## TbNiSi2 (Cmcm)
DFT (r2SCAN) results
modulus of elasticity in shear: 74 GPa
Young's modulus: 187 GPa

## Al6TeO12 (R-3, No. 148), temperature: 300
hybrid DFT (HSE06) results
largest eigenvalue of the κ_l tensor at room temperature (HSE06 + BTE): 23.30 W m-1 K-1
average lattice thermal conductivity without isotope scattering at room temperature from the Boltzmann transport equation using HSE06: 21.99 W m-1 K-1
HSE06-BTE ratio of four-phonon to total scattering for heat-conducting modes at room temperature: 1.8 %
phonon mean-free-path at a normalised accumulated thermal conductivity of 0.5 at room temperature (Peierls–Boltzmann equation, HSE06): 66.9 nm
κ_ph(300 K) along a from HSE06 Boltzmann transport calculations: 20.93 W m-1 K-1
bb component of the lattice thermal conductivity tensor at room temperature (BTE with HSE06 force constants): 20.93 W m-1 K-1